crystal  space group  functional  result  measured
lead lanthanum bromide PbLa$_2$Br$_2$  P$\bar{3}$m1, trigonal  HSE  computed direct band gap 0.82 eV  -
BaB$_2$S$_3$O$_{13}$  Pnma, orthorhombic  HSE  computed direct band gap 8.55 eV  -
copper magnesium tin selenide Cu$_2$MgSnSe$_4$  I$\bar{4}$, tetragonal  HSE  computed direct band gap 1.10 eV; bandgap calculated with spin–orbit coupling (SOC) 1.03 eV; theoretical density 5.00 g/cc; signed distance to the hull of all other phases (positive above) -2 meV per atom  Cu2MgSnSe4 (tetragonal, I-42m): density = 5.188 g/cm³ (directly measured density)
strontium zirconium oxide Sr$_2$Zr$_7$O$_{16}$  R$\bar{3}$, rhombohedral  r2SCAN0  computed direct band gap 7.06 eV; theoretical density 5.66 g/cc; signed distance to the hull of all other phases (positive above) -7 meV per atom  -